Simulation summary

Calculations on FePdSrAs₂ (F222, #22) (+2.4% uniaxial strain along [001]) with r2SCAN yield an electronic DOS in a window of about ±0.4 eV centered on the Fermi energy of 0.515 states/eV per atom, a highest spin moment of any atom of 2.919 μ_B, a strain energy of 1.054 meV per atom and a uniaxial tensile stress (negative in compression) of 0.779 GPa. With r²SCAN+D3(BJ), we obtain for Bi4S3Te3 (Cm) (+1.5% biaxial strain in the (0001) plane) a longest Te–X distance (X = first-shell neighbor) of 3.035 Å and an ε⊥ (normal to the (0001) plane) of -1.667 %. With r2SCAN, we obtain for Al₄CuNiRh₂ (Amm2, #38) a lattice parameter a of 4.209 Å, a unit cell dimension b of 5.740 Å, a c of 8.505 Å, a density of 7.047 g/cm3, an average nearest-neighbor distance of 2.528 Å and a min. Cu–1NN distance of 2.524 Å. Calculations on niobium pentoxide (P1̄, #2) with HSE06+D3 yield a conduction-band effective mass of 1.00 m_0. As measured, Nb2O5 (α) has an electron mass of 4 m_e (oxygen-deficient, n-type, Seebeck effect). With r2SCAN, we obtain for Au₂UBa₂S₅ (C2/m, #12) (remark: doubtful: the cell isn't fully relaxed) a conduction-band effective mass of 2.74 m_0. Calculations on Sn₃Ni₃In (Cm, #8) with v2-sregTM yield an electronic DOS in a window of about ±0.2 eV centered on the Fermi energy of 0.468 states/eV per atom. With CAM-B3LYP, we obtain for KGdTe2 (R-3m) a net spin moment of 1.8 μB per atom. With PBEsol, we obtain for AuZnTi (I4mm, #107) an electronic DOS in a window of about ±0.2 eV centered on the Fermi energy of 0.814 states/eV per atom, a ⟨vF⟩ of 3.793 10⁵ m/s, a spin polarisation in the vicinity of the Fermi level of -18.11 % and a highest spin moment of any atom of 0.406 μ_B.